Calculated properties

Calculations on a 2D sheet of Zr₃TaSe₈ [R3̄m, #166] (2 layers) with mBEEF yield a density of states within about 0.2 eV of the Fermi level of 0.366 states/eV per atom. With HSE06 hybrid DFT, we obtain for the (10-10) surface of Sr3PdSn3Bi2 [P-62m] (7.1 Å film) a density of states within about 0.2 eV of the Fermi level of 0.208 states/eV per atom. Calculations on the (100) surface of AgCu2Al [Pmmn] (8.6 Å film) with r2SCAN meta-GGA yield a density of states within about 0.2 eV of the Fermi level of 0.362 states/eV per atom. Calculations on the Y₃Au₂Ge₄(110) surface [C2/m, #12] (8.0 Å film) with r2SCAN meta-GGA yield a density of states within about 0.2 eV of the Fermi level of 0.222 states/eV per atom. Calculations on the (100) surface of TiMo6 [Fmmm] (4.7 Å film) with DFT (PBEsol) yield a density of states within about 0.2 eV of the Fermi level of 1.031 states/eV per atom. With r²SCAN+SOC, we obtain for the (11-20) surface of Ca3Mg4Y2 [P-3m1] (11.0 Å film) a density of states within about 0.2 eV of the Fermi level of 1.121 states/eV per atom. Calculations on the Ti₃CuAl₂(001) surface [P2/m, #10] (13.7 Å film) with r2SCAN meta-GGA yield a density of states within about 0.2 eV of the Fermi level of 1.102 states/eV per atom. Calculations on the ZrNbN(110) surface [P4/nmm, #129] (9.3 Å film) with r²SCAN+rVV10 yield a density of states within about 0.2 eV of the Fermi level of 0.555 states/eV per atom. With HISS, we obtain for Sc₄SiPS₂ [I4̄m2, #119] a density of states within about 0.2 eV of the Fermi level of 0.186 states/eV per atom. Calculations on the (111) surface of Cu3Zn [Pm-3m] (4.2 Å film) with LDA (VWN) (remark: doubtful: the k-mesh, or the interpolation on it, may be too coarse) yield a density of states within about 0.2 eV of the Fermi level of 0.382 states/eV per atom. With r²SCAN+SOC, we obtain for the (100) surface of NbWMo [C2/m] (7.8 Å film) a density of states within about 0.2 eV of the Fermi level of 0.857 states/eV per atom. With OFR2, we obtain for MgNi₂In₄ [R3̄m, #166] a density of states within about 0.2 eV of the Fermi level of 0.473 states/eV per atom.